First-principles data

Compound, Symmetry, Functional, Remark, Harmonic mean of the directional hole effective masses [mₑ]
Sn3Zn3Se5Te, P3m1, TASK, -, 0.767
K5HCl4, R-3m, r²SCAN, -, 5.586
C₂H₈N₆NiS₂, "P2₁/c, monoclinic", DFT-LDA, doubtful, 4.614
BiSr₅PO₂, "Cm, monoclinic", PBEsol+D3(BJ), -, 0.904